Computed values

Y4CuAg (P4/mmm, no. 123) by r2SCAN → formation energy -0.1 eV/atom
C8H7NO6 (P21/m) by r2SCAN+rVV10 → formation energy -0.6 eV/atom
Y2PtAl8 (P4/mmm, no. 123) by r2SCAN → formation energy -0.6 eV/atom
Na2AmO3 (C2/c) by r2SCAN → formation energy -2.4 eV/atom
Sc2Mg2Cu (I4/mmm, no. 139) by r2SCAN → formation energy -0.1 eV/atom
Au3Bi5Sb (P31m) by r2SCAN+rVV10 → formation energy 0.0 eV/atom
As2Te2S (P-1, no. 2) by r2SCAN+rVV10 → formation energy 0.0 eV/atom
Bi2ZnO4 (P42/mbc, no. 135) by r2SCAN → formation energy -1.3 eV/atom
C14H24Si2 (C2/m, no. 12) by r2SCAN+rVV10 → formation energy -0.1 eV/atom
Pd7Au3In (P1, no. 1) by r2SCAN → formation energy -0.2 eV/atom
Ca2YbSe3 (P-3m1, no. 164) by r2SCAN+rVV10 → formation energy -2.3 eV/atom
Cs2RbScBi2 (Ibam, no. 72) by r2SCAN+rVV10 → formation energy -0.7 eV/atom